Simulation summary

We ran DFT (r2SCAN) on monoclinic PdSe2 and found that its mean Bader basin volume (Pd) is 18.2 Å³ and its mean Bader basin volume (Se) is 22.4 Å³. We ran DFT (r2SCAN) on Y12Co5Sn [Immm] and found that its states at Fermi level with spin-orbit coupling is 0.49 per eV per atom.